Calculated properties

Formula	Symmetry	System	Theory	Remark	Energy of formation [eV]
AgSnF6	P-1	neutral Ag vacancy, 32-atom cell, from the pure elements	PET-MAD-S 1.6 (machine-learned potential)	-	4.29
Mg2CdZn2Se5	I-4m2	neutral Mg vacancy, 30-atom cell, from the pure elements	DFT (PBEsol)	-	4.93
rhombohedral Zn4Mg3S2Se5	No. 160	neutral vacancy on the Zn sublattice (VZn) (site 1 of 4), 42-atom cell, from the pure elements	SOGGA11	doubtful: it includes the strain energy of another functional's geometry	3.59
tetragonal ZrHf2GeO8	No. 121	neutral F in an interstitial position (F(i)), 24-atom cell, from the pure elements	r2SCAN meta-GGA	-	0.95
trigonal SnAg7Au3	No. 156	neutral Sn self-interstitial (Sn(i)), 33-atom cell, from the pure elements	HSE06 hybrid DFT	doubtful: it includes the strain energy of another functional's geometry	-0.41
trigonal In6Ag3Sr2	No. 157	neutral vacancy on the Sr sublattice (VSr), 33-atom cell, from the pure elements	HSE06 hybrid DFT	doubtful: it includes the strain energy of another functional's geometry	2.74
MgLaRu	P31m	neutral La vacancy, 27-atom cell, from the pure elements	PET-OMAD-S (machine-learned potential)	-	3.65
orthorhombic InCaClBr2	No. 63	neutral vacancy on the Br sublattice (VBr), 30-atom cell, from the pure elements	DFT-LDA	doubtful: it includes the strain energy of another functional's geometry	4.18
CdHg2Te3	Pmm2	neutral Hg interstitial, 24-atom cell, from the pure elements	r2SCAN meta-GGA	-	1.38
tetragonal BeK2GeTe4	No. 82	neutral vacancy on the Te sublattice (VTe), 32-atom cell, from the pure elements	r²SCAN+rVV10	doubtful: it includes the strain energy of another functional's geometry	1.29
orthorhombic Al4N3P	No. 36	neutral vacancy on the N sublattice (VN) (site 1 of 2), 48-atom cell, from the pure elements	r2SCAN meta-GGA	-	4.40
cubic AlIn7	No. 225	neutral vacancy on the Al sublattice (VAl), 32-atom cell, Al-rich	WC	doubtful: it includes the strain energy of another functional's geometry	-0.25
NbPt12Zn3	P4/mmm	neutral N interstitial, 32-atom cell, from the pure elements	r2SCAN meta-GGA	-	2.63
tetragonal Zr12HfMg3	No. 123	neutral Hf-on-Mg antisite (HfMg) (site 2 of 2), 32-atom cell, from the pure elements	DFT (PBEsol)	-	0.26
tetragonal Cu3Hf5	No. 123	neutral N in an interstitial position (N(i)), 32-atom cell, Hf-rich	DFT (PBEsol)	-	-2.54
trigonal CdMgS2	No. 156	neutral Mg-on-Cd antisite (MgCd) (site 1 of 2), 32-atom cell, from the pure elements	mBEEF	-	-1.80